Calculated properties

We ran PBEsol on a supported Mg_4 cluster on bare TiN(111), Ti-terminated (not reacted with the substrate) (remark: the same calculation in r2SCAN+rVV10 missed its lab check; the slab's magnetism may be an artefact) and found that its energy of the heaped or upright form less the flat-lying form is 1.46 eV.
We ran rev-vdW-DF2 on Cu cluster with 3 atoms on H-covered Si(111), at one H per top Si atom (not reacted with the substrate) (remark: the same calculation in r2SCAN+rVV10 missed its lab check; rests on an intact structure that is metastable against reacting with the surface) and found that its energy of the heaped or upright form less the flat-lying form is 0.05 eV.
When a cluster of 5 Bi atoms on graphene (not reacted with the substrate) is calculated with r²SCAN+rVV10 (remark: this method missed its lab check; the program warned about an electronic state), the energy of the heaped or upright form less the flat-lying form is -0.92 eV.
When a 6-atom Cu cluster on Ru(0001), with a full layer of H in fcc hollows (not reacted with the substrate) is calculated with r²SCAN+rVV10 (remark: this method missed its lab check), the energy of the heaped or upright form less the flat-lying form is 0.05 eV.